DFT results

hybrid DFT (HSE06) run on zinc-blende indium arsenide, fluorine interstitial (F(i)), charge -1 finished: nearest-neighbor F–In distance (4 In atoms) = 2.46 Å, radial force constant k_r between F and each of its 4 nearest In neighbours = -0.2 eV/Å², nearest-neighbor F–As distance (6 As atoms) = 3.13 Å, radial force constant k_r between F and each of its 6 nearest As neighbours = 1.2 eV/Å²